DFT results

Crystal  Space group  Theory  Remark  Result
monoclinic YMg₅Pt₆  P2/m, #10  r2SCAN  -  resistivity times mean free path along worst axis 20.4 ×10⁻¹⁶ Ω m²
orthorhombic La₅PdGe₂  Pbam, #55  r2SCAN  -  interband ε2 (3 eV) 11; interband ε2 (5 eV) 8.7
orthorhombic Ca₂AgGeSi₂  Fmmm, #69  r2SCAN  -  electrons per atom (filled shells, Ag 4d) 9.8; band centre from the Fermi level (filled shells, Ag 4d) -5.86 eV; electrons per atom (filled shells, Ge 4s) 1.4; band centre from the Fermi level (filled shells, Ge 4s) -9.26 eV; electrons per atom (filled shells, Ge 4p) 3.6; band centre from the Fermi level (filled shells, Ge 4p) -3.13 eV
monoclinic Tl₂ZrTe₃  P2₁/m, #11  r²SCAN+rVV10  -  band centre from the valence band top (filled shells, Te 5s) -11.34 eV; electrons per atom (filled shells, Te 5p) 4.4; band centre from the valence band top (filled shells, Te 5p) -2.76 eV
hexagonal BaCaPd₄In₂  P6̄m2, #187  r2SCAN  -  states at the Fermi level 0.42 per eV per atom
Ba2Sn  Pnma  r2SCAN  -  energy above hull 0.0 meV/atom; cohesive energy 3.21 eV/atom; density 4.90 g/cm³; formation energy with spin-orbit coupling -0.771 eV/atom
monoclinic IrAsTe₄  P2/m, #10  r²SCAN+rVV10  -  field gradient Vzz (As) 5.52 ×10²¹ V/m²; field gradient's asymmetry (As) 0.98; quadrupole coupling size (As) 41.5 MHz; highest NQR line (As) 23.8 MHz
orthorhombic CuSe  Cmcm, #63  r²SCAN+rVV10  -  permittivity at 633 nm (ε1) -2.5; permittivity at 633 nm (ε2) 6.3
Tl2Rh2NpS6  C2/m  HSE06  -  calculated least direct gap 1.55 eV
Sr3RuO6  R-3  r2SCAN  -  resistivity times mean free path along worst axis 151 ×10⁻¹⁶ Ω m²; spin polarisation of current 100 %
tetragonal La₅Mg₄In₄  I4/m, #87  r2SCAN  -  formation energy -0.45 eV per atom
Zr2V4Co3C3  C2/c  r2SCAN  -  electrons per atom (filled shells, Zr 4d) 3.1; band centre from the Fermi level (filled shells, Zr 4d) -2.82 eV; electrons per atom (filled shells, V 3d) 3.9; band centre from the Fermi level (filled shells, V 3d) -2.61 eV; electrons per atom (filled shells, Co 3d) 7.7; band centre from the Fermi level (filled shells, Co 3d) -2.43 eV
orthorhombic SrSnSb  Cmcm, #63  r²SCAN+rVV10  -  interband ε2 (0.5 eV) 15; interband ε2 (0.75 eV) 12; interband ε2 (1 eV) 11; interband ε2 (1.25 eV) 11; interband ε2 (1.5 eV) 6.6; interband ε2 (2 eV) 7.8
L21 Fe₂HfSi  -  r2SCAN  -  electrons per atom (filled shells, Fe 3d) 7.1; band centre from the valence band top (filled shells, Fe 3d) -1.58 eV; electrons per atom (filled shells, Hf 5d) 3.3; band centre from the valence band top (filled shells, Hf 5d) -3.00 eV; electrons per atom (filled shells, Si 3p) 3.0; band centre from the valence band top (filled shells, Si 3p) -4.19 eV
monoclinic TlAgHfSe₂S  P2₁/m, #11  r²SCAN+rVV10  -  mean Bader basin volume (Tl) 28.9 Å³; mean Bader basin volume (Ag) 18.5 Å³; mean Bader basin volume (Hf) 12.8 Å³; mean Bader basin volume (Se) 29.3 Å³; mean Bader basin volume (S) 25.4 Å³
orthorhombic Rh₂SnGe  Pmmn, #59  r2SCAN  -  width of hyperbolic range 0.00 eV; mean interband ε2 from 800 to 2500 nm 20
tetragonal ScZrPd₁₄  P4/mmm, #123  r2SCAN  -  resistivity times mean free path along worst axis 14.9 ×10⁻¹⁶ Ω m²
trigonal MoOF  P3m1, #156  r²SCAN+U+rVV10  -  electron effective mass 3.50 electron masses
tetragonal YbBe₂Si₂  P4/nmm, #129  r2SCAN  -  mean Bader charge (Yb) 1.38 e; mean Bader charge (Be) 1.41 e; mean Bader charge (Si) -2.10 e
tetragonal VCo₆Si  P4/mmm, #123  r2SCAN  elastically unstable  density 8.27 g/cm³
cubic Ag₇Au  Fm3̄m, #225  r2SCAN  -  mean Bader charge (Ag) 0.05 e; mean Bader charge (Au) -0.37 e
BaDy2CoO5  Immm  r²SCAN+U  -  mean Bader basin volume (Ba) 23.1 Å³; mean Bader basin volume (Dy) 13.3 Å³; mean Bader basin volume (Co) 8.7 Å³; mean Bader basin volume (O) 13.1 Å³
B20 RuGe  P2₁3, #198  r²SCAN shifted to the HSE06 gap  -  direct absorption at 589 nm 48 per μm; efficiency of an ideal solar cell 0.5 μm thick by direct absorption 19.1 %
orthorhombic V₃O₄F₂  Pmn2₁, #31  r²SCAN+U  -  gap slope with pressure -9.0 meV/GPa; calculated gap slope with log volume 1.71 eV; calculated least direct gap slope with log volume 1.62 eV; log moment slope with log volume 0.20; hydrostatic bulk modulus 190 GPa